First-principles data

## monoclinic C3H9BrSn [No. 11]
HLE17 results
remark: doubtful
harmonic average of the effective mass of holes over crystal directions: 3.898 m₀